DFT results

## Ni2CuIn2 (10-10) in P-3m1, 7.1 Å film
LDA results
remark: doubtful
density of states N(E) averaged over approximately E_F ± 0.2 eV: 0.578 states/eV per atom

## BeZnTe2 in Pna21, (010) surface, 4.1 Å film
MACE-MPA-0+D3(BJ) (machine-learned potential) results
surface energy per unit area: 0.44 J/m²

## Y5PdAl4 (110) in P4/mmm, 10.0 Å film
GGA-PBEsol results
density of states N(E) averaged over approximately E_F ± 0.2 eV: 0.671 states/eV per atom

## Cr3N (11-20) in P6_322, 11.5 Å film
HSE12s results
density of states N(E) averaged over approximately E_F ± 0.2 eV: 0.494 states/eV per atom

## LaCuIn in P31m, Pb substituting for In, 1 in 9
HSE results
density of states N(E) averaged over approximately E_F ± 0.4 eV: 0.509 states/eV per atom

## HfPd2Te6 in P-3m1, Mo on the Pd site, 1 in 8
HSE06+D3(BJ) results
density of states N(E) averaged over approximately E_F ± 0.4 eV: 0.332 states/eV per atom

## NaBeP in P4/nmm, (100) surface, 11.2 Å film
r²SCAN results
ionization energy: 3.78 eV

## TaNb2CN2 in P3m1, neutral Nb-on-Ta antisite defect (site 2 of 2), 48-atom cell
r²SCAN results
density of states N(E) averaged over approximately E_F ± 0.4 eV: 0.303 states/eV per atom

## Y3PtAu2In3 in P31m, neutral Y-on-In antisite defect, 27-atom cell
r²SCAN results
mean outward relaxation of the nearest neighbours around the defect: 0.011 Å
maximum displacement of a host atom from its unrelaxed position: 0.123 Å

## V4W5 in C2/m
GGA-PBEsol results
average volume per atom: 14.4 Å^3/atom

## Hf2TiCu3Ga3 in Amm2
PET-OMat-S (machine-learned potential) results
average volume per atom: 15.7 Å^3/atom

## Ba2Au4Zn3Ga in P-4m2, neutral interstitial H atom, 30-atom cell, from the pure elements
r2SCAN+SOC results
remark: doubtful: it includes the strain energy of another functional's geometry
E_f: 0.11 eV